Simulation summary

r2SCAN+D3(BJ)-ATM predicts that the (010) ordered Hg0.5Zn0.5S surface (space group Pmc21) (thickness t = 6.9 Å) has a γ_surf of 0.3 J/m^2.
r²SCAN gives the (11-20) ordered Ga0.2Al0.8P0.4As0.6 surface (space group R3m) (thickness t = 5.9 Å) a γ_surf of 0.9 J/m^2.
GGA-PBEsol gives the (110) Al5NiPd4 surface (space group P4/mmm) (thickness t = 8.5 Å) a γ_surf of 1.5 J/m^2.
HSE gives the (110) CrNb3 surface (space group Fm-3m) (thickness t = 11.2 Å) (remark: doubtful: it includes the strain energy of another functional's geometry) a γ_surf of 2.4 J/m^2.
GGA-PBEsol predicts that the (110) surface of ZrW2MoN2 (space group P4mm) (8.5 Å film) has a γ_surf of 2.0 J/m^2.
PET-OMAD-S (machine-learned potential) predicts that the (010) surface of Ag2CuAl4 (space group Imm2) (9.6 Å film) (remark: doubtful: the cell's symmetry or starting geometry may have kept it from a lower structure) has a γ_surf of 1.1 J/m^2.
GGA-PBEsol gives the (001) surface of CrPd3Au (space group C2/c) (4.5 Å film) (remark: not the ground state) a γ_surf of 1.5 J/m^2.
r²SCAN gives the (10-10) As2FeNb6 surface (space group P-62m) (thickness t = 18.3 Å) a γ_surf of 1.8 J/m^2.